We ran PBEsol ΔSCF on HSE06 geometries on a Si atom (bonded to 1 O at 1.73 Å and 2 Si at 2.40 Å; 0.0 Å from the defect's centre; 0.2 Å into the Si from the Si/SiO2 interface at the channel's upper face) at a Si dangling bond (backed by two Si and one O) (charge -1; 0.2 Å into the Si from the Si/SiO2 interface at the channel's upper face) in a stack of La-doped HfO2/SiO2/Si(001) (remark: atoms' shifts narrowly missed their lab check; one small model of the interface; the frozen core made Si's shifts 12% too large in test molecules) and found that its ΔBE (Si 2p, same atom, with defect minus without) is -1.43 eV, its Si 2p ΔBE, initial-state part (with defect minus without, same atom) is -1.08 eV and its final-state term of ΔE_B(Si 2p) relative to the same atom in the defect-free model is -0.35 eV.
We ran BEEF-vdW on rev-vdW-DF2 geometries on an ordered monolayer of the alcohol C18H38O (R-OH → RO* + ½ H2, R = octadecyl) on (0001) face of bare ruthenium (molecular coverage 3.97 nm⁻², 1 per periodic cell) (remark: this kind of calculation missed its lab check; such changes were mostly too negative) and found that its WF shift vs. uncoated substrate is -1.78 eV.
When La-for-Si substitution in the Ru(0001)/a-SiO2/Ru(0001) stack (excess O: 1.1 nm⁻²) (in the a-SiO2 dielectric, 4.5 Å from the terminating plane of the electrode at interface 1, first shell of 4 O, density per area 10.5×10¹³ cm⁻²) is calculated with HSE06 (remark: one site in one model; the defect moves or rebonds away from this site; includes another atom's leaving its site; run without spin), the charge state q(E_F = E_F,electrode) is -1 e, the electrons donated by the defect to the electrode (Bader) is -0.61, the nearest-neighbour distance of the La atom (La–O) is 2.16 angstrom and the net atomic charge of La from Bader analysis is 2.24 e.
When Gd on C's site in 3C-SiC (F-43m) is calculated with G₀W₀@r2SCAN + r2SCAN relaxation energies (remark: an unsure finite-size correction; not converged with the cell's size; not checked against measurements; 4f levels left out), the ε(+4/+3) − E_v is 0.24 eV and the ε(+3/+2) − E_v is 1.08 eV.
When an In_Hf-N_O pair in m-hafnium oxide (charge state +1, 3-fold coordinated O site, C1 symmetry) is calculated with r2SCAN, the length of the defect's N-O bond is 1.406 angstrom and the net spin magnetic moment is 1 μ_B.
We ran ωB97X-D3(BJ) on gaseous [GaBr3]2 (name: gallium tribromide dimer) and found that its interatomic distance d(Ga-Ga) is 3.284 angstrom and its smallest Ga–Br separation is 2.259 angstrom.
We ran RPBE on the metal-to-metal interface of bcc W(110) with an interfacial N dose of 12.3 × 10¹⁴ at/cm² (bottom layer named first, in-plane close-packed directions parallel) (remark: the same calculation in r2SCAN missed its lab check; an idealized interface) and found that its work of separation for the easiest cleavage plane is 2.36 J/m^2.
We ran PBEsol on randomly distributed substitutional Si on Os sites in osmium monosilicide (Pm-3m) (c = 6.1/100 per lattice site, or 12% relative to Os sites only) (remark: many defects may have changed form on relaxing) and found that its mass per unit volume is 12.7 g cm⁻³ and its relative volume difference from the pristine crystal with the same number of sites (uncertain by 0.5 percentage points or more) is 2.3 %.
We ran PBE0-D3(BJ)//ωB97X-D3(BJ) on the gas-phase dissociative ionization e⁻ + Mg(NH2)(OiPr) → Mg(NH2) + OiPr⁺ (rearranged) + 2 e⁻ (remark: not checked against measurements) and found that its thermodynamic threshold energy at 0 K is 9.54 eV.
When NH3* dissociation to NH2* and H* on NiSi(010) with mixed Ni/Si termination (indexed with b < a < c) is calculated with r2SCAN+rVV10//rev-vdW-DF2 (remark: not checked against measurements), the reaction energy for separately adsorbed reactants and products is -0.40 eV.
We ran ωB97X-D3(BJ) on gaseous Ir(C5Me5)(C2H4)2⁻ (doublet, anion of: bis(ethylene)(pentamethylcyclopentadienyl)iridium) (remark: more diffuse functions might bind the anion more; the ion is at best metastable) and found that its net Hirshfeld charge on the Ir atom is 0.20 e, its Hirshfeld charge on the pentamethylcyclopentadienyl ligand is -0.53 e, its least positive Hirshfeld charge on one ethylene ligand is -0.34 e, its most positive Hirshfeld charge on one ethylene ligand is -0.33 e, its net Hirshfeld spin population at the Ir site is 0.31 and its Hirshfeld spin population on the pentamethylcyclopentadienyl ligand is 0.53.
We ran r2SCAN on an O atom (bonded to 2 In, 1 Ga and 1 Zn; 3.20 Å from the defect) at an O vacancy (charge 0; the missing O was bonded to 1 In, 2 Ga and 1 Zn; nearest metals Zn at 1.5 Å, Ga at 1.7 Å, Ga at 2.3 Å, In at 2.4 Å and Ga at 3.7 Å) in low-density a-InGaZnO4 model with ρ = 5.53 g·cm⁻³ (remark: not checked against measurements; a learned potential made the glass; with the core hole its sign may differ) and found that its O 1s XPS binding energy shift (initial-state approximation) referenced to the mean of all O sites in the defect-free film is 0.37 eV and its O 1s BE shift (initial state only, same atom, defective minus pristine) is -0.11 eV.
We ran harmonic transition-state theory on rev-vdW-DF2 on the reaction H2O* + I* → HI* + OH* on Al-terminated θ-CuAl2(001) (remark: this method missed its lab check on barriers) and found that its common logarithm of the rate constant of the forward reaction in s⁻¹ per site, at 200 °C and unit coverages is 6.2, its common logarithm of the rate constant of the forward reaction in s⁻¹ per site, at 300 °C and unit coverages is 7.3, its common logarithm of the rate constant of the forward reaction in s⁻¹ per site, at 400 °C and unit coverages is 8.0 and its log10 of the reverse rate constant in s⁻¹ at 300 °C, per site at unit coverages is 10.4.
We ran rev-vdW-DF2 on the band of the Si-Si stretch of SiH3 bonded to Si (one mode per cell) at the reacting site after the step Si2H6(g) → Si2H5* + H* (at neighbouring atoms of two dimers in one row (bare Ge and bare Ge)) on bare Ge(001)-2×1 (cell area 2.6 nm²) (remark: the product may have lower forms) and found that its average length of the bonds undergoing the stretching vibration is 2.347 angstrom.
When a free pair of neutral calcium and technetium atoms (for the lowest-energy unrestricted determinant found) is calculated with scalar-relativistic r2SCAN, the net number of unpaired spins at a separation of 0.6 Å is 1, the net number of unpaired spins at a separation of 0.7 Å is 1, the net number of unpaired spins at a separation of 0.8 Å is 1, the net number of unpaired spins at a separation of 0.9 Å is 1, the net number of unpaired spins at a separation of 1 Å is 1 and the net number of unpaired spins at a separation of 1.1 Å is 1.
We ran HSE06 on r2SCAN geometries on an In atom (bonded to 6 O at 2.09 to 2.34 Å) in amorphous In-Zn oxide (In:Zn = 5:1) (defect-free, quenched sample 1) (remark: such values missed their lab check, which had only other elements; a learned potential made the glass) and found that its ¹¹⁵In C_Q is -165 MHz.
When a C atom (bonded to 2 H and 2 C; one of 2 alike) of intact adsorbed tricarbonyl(1,3-cyclohexadiene)ruthenium on clean (111) surface of copper (surface coverage 1.14 nm⁻²) is calculated with r2SCAN ΔSCF on r2SCAN+rVV10 geometries (remark: not checked against measurements; at best metastable, as a reacted form is lower), the initial-state part of the C 1s shift (relative to C bonded to 2 H and 2 C in gaseous Ru(chd)(CO)3, after adding the adsorbate-free surface's work function) is 1.05 eV.
We ran transition-state theory on r2SCAN+rVV10 on the reaction Cl* + Si2H6 → H* + SiH2(SiH3)Cl on Si(100)-(2×1), with one Cl on each dimer atom (1.18 nm² cell, gas at 10 Pa) (remark: this method missed its lab check on sticking probabilities; a lower, reacted state exists) and found that its log10(r_net / s⁻¹) per site at 150 °C, competing reactions neglected is -16.3, its log10(r_net / s⁻¹) per site at 250 °C, competing reactions neglected is -13.1, its log10(r_net / s⁻¹) per site at 350 °C, competing reactions neglected is -10.9 and its log10(r_net / s⁻¹) per site at 450 °C, competing reactions neglected is -9.2.
When a free-standing 0.63 nm diameter [001] nanowire of MoSi2 (I4/mmm) (18 atoms per repeat, as Mo6Si12, 300 K, current along the wire) is calculated with r2SCAN (remark: not checked against measurements; another spin state competes), the ballistic Landauer conductance is 4.78 G₀, the ballistic conductance per unit area is 1.20 ×10¹⁵ S/m², the per-area ballistic conductance ratio (G/A)/(G/A)_bulk is 10.0 and the relative conductivity σ/σ_bulk (constant-τ approximation, same τ for both) is 7.26.
When K in place of Ba at the 180° domain wall on (100) in tetragonal BaTiO3 (with a and b clamped to SrTiO3, charge -1, defect at (0, 0, 0) of the non-polar parent's cell, one defect per 65 Å² of wall) is calculated with r2SCAN+rVV10, the distance from K to its nearest bonded neighbour at the lowest-energy domain-wall site is 2.77 angstrom, the Bader charge of K at its most stable site at the domain wall is 0.83 e, the shortest bond distance around K in the more stable domain is 2.77 angstrom and the Bader partial charge of the potassium atom in its preferred domain is 0.83 e.
When a free-standing (111) nanofilm (thickness 1.07 nm) of nickel monoaluminide (Pm-3m) (13-atomic-layer slab, Al termination on both surfaces, ordered Cl overlayer adsorbed on the upper one at a coverage of 7.1 atoms/nm²) is calculated with PBEsol on rescaled r2SCAN geometries, the Fermi-level DOS normalized per conductor atom is 0.435 states/(eV atom).
When the gas-phase dissociative ionization e⁻ + ZnMe(SiMe3) → ZnMe + SiMe3⁺ + 2 e⁻ is calculated with B2GP-PLYP-D3(BJ)//ωB97X-D3(BJ) (remark: not checked against measurements), the thermodynamic threshold energy at 0 K is 9.03 eV.
We ran PBEsol on a rutile TiO2 supercell (8 formula units) containing 1 oxygen vacancy and 2 Al substituting for Ti ((001) epilayer, +2% biaxial strain, most stable atomic arrangement identified, sp. gr. Cm, ideal rutile crystal axes chosen so that a ≤ b) (remark: the same calculation in PBEsol on the r2SCAN+rVV10 structure missed its lab check) and found that its a-axis high-frequency permittivity ε_∞ is 5.31, its b-axis optical permittivity is 5.31 and its c-axis electronic dielectric constant is 6.40.
We ran r2SCAN on HSE06 geometries on a H_i-H_i pair in quartz (silica) (P3221) (charge -1, spin 1/2, about C2 symmetry, nucleus: O with 2 Si at 1.61 Å, 3.07 Å from the atom with the most spin, mean of 2 alike) (remark: this charge is never the stable one) and found that its ¹⁷O quadrupolar coupling constant C_Q is -5.20 MHz and its ∫(ρ↑ − ρ↓) dV over the atom's Voronoi cell is 0.004 electrons.